Computed values

formula	space group	system	theory	result
In3Al3P2As4	P3m1	-	GW (G0W0 from HSE06)	calculated VBM–CBM gap 1.56 eV
orthorhombic Pd3Au	No. 65	at 4.5 GPa	OFR2	density of states N(E) averaged over approximately EF ± 0.2 eV 1.431 states/eV per atom; average band velocity magnitude at EF 2.815 10⁵ m/s
monoclinic CuAg2FrS2	No. 12	-	DD-RSH-CAM	calculated VBM–CBM gap 3.93 eV
ZnMoF6	P4/mmm	P4/mmm order with 67% unlike pairs	HSE	calculated VBM–CBM gap 2.06 eV
monoclinic Ge3Si2C	No. 8	at 6 GPa	PET-OMAD-S (machine-learned potential)	cell volume per atom 16.5 Å³ per atom
triclinic C18H22Al2O4Se2	No. 2	at 1 GPa	TASK	calculated minimum vertical band gap 4.422 eV
Ga2InP2As	Pmm2	-	r²SCAN	formation enthalpy -0.43 eV atom⁻¹
4H-Ag	No. 194	-3% uniaxial deformation along [0001], cell otherwise fixed	GGA-PBEsol	density of states N(E) averaged over approximately EF ± 0.2 eV 0.267 states/eV per atom; average band velocity magnitude at EF 13.64 10⁵ m/s